formula; space group; case; method; remark; principal component of A(¹⁴N) with the smallest absolute value [MHz]; ¹⁴N A-tensor eigenvalue of intermediate magnitude [MHz]; largest-magnitude principal value of the ¹⁴N hyperfine tensor [MHz]; core spin-polarisation contribution to the ¹⁴N Fermi contact term [MHz]
β-Si3N4; P63/m; interstitial Ti, charge +2, spin 1, about S6 symmetry, nucleus: N with 3 Si at 1.73 to 1.75 Å, 3.25 Å from the atom with the most spin, mean of 6 alike; hybrid DFT (HSE06); -; 0.33; 0.34; 1.29; -0.15
wurtzite GaN; P63mc; interstitial O, charge -1, spin 1/2, about Cs symmetry, nucleus: N with 4 Ga at 1.83 to 2.27 Å and 1 O at 2.10 Å, with the most spin; hybrid DFT (HSE06); this charge is never the stable one; -6.67; -6.89; 89.8; -33.2